r2SCAN gives the (10-12) surface of Sc3V2Si3 [P63/mcm] a surface energy γ of 1.76 J m⁻². r2SCAN gives the (102) surface of PbThN [P4/nmm] a surface energy γ of 0.84 J m⁻². r2SCAN gives Zr3Mn8Zn [P3m1] a total magnetic moment per atom of 0.00 Bohr magnetons per atom. r2SCAN+rVV10 gives BaMg(SeO3)2 [P21/c] a ρ of 4.35 g cm⁻³, an energy relative to the most stable decomposition products of 23 meV atom⁻¹ and an E_coh of 4.61 eV per atom. r2SCAN predicts that the (131) surface of Hf5TiN6 [C2/m] has a surface energy γ of 1.62 J m⁻². G0W0 with the Bethe-Salpeter equation (from r2SCAN) gives ZnSnC8O8N12H20Cl4 [P-1] a calculated G0W0+BSE optical gap of 4.65 eV, a lowest zero-momentum exciton energy E_X (G0W0/BSE) of 4.66 eV and a calculated exciton binding energy E_b accounted for in the optical band gap of 1.60 eV. r2SCAN gives K2Nb3Se6 [Amm2] a total magnetic moment per atom of 0.00 Bohr magnetons per atom. HSEsol gives CuAu-ordered InGaP2 [P-4m2] an enthalpy of formation of -0.39 eV per atom. r2SCAN+U predicts that LiScCr2O8 [C2/m] has a ρ of 3.12 g cm⁻³ and an energy relative to the most stable decomposition products of -17 meV atom⁻¹. band alignment (HSE06, as a correction to r2SCAN+rVV10) predicts that the (10-14) surface of MgTiN2 [R-3m] has a HSE06 min(CBO, VBO) vs. InP of -1.02 eV, a HSE06 valence band offset (hole barrier) from InP at the most stable surface of -1.02 eV and a conduction-band discontinuity with respect to InP (HSE06 hybrid functional, lowest-energy surface) of 0.88 eV. r2SCAN gives the (001) surface of Hf3ZrO [C2/m] a non-dissociative NH3 adsorption energy with the r2SCAN functional of -1.07 eV. r2SCAN predicts that the (110) surface of MgTa2N4 [Cmcm] has a surface energy γ of 1.64 J m⁻².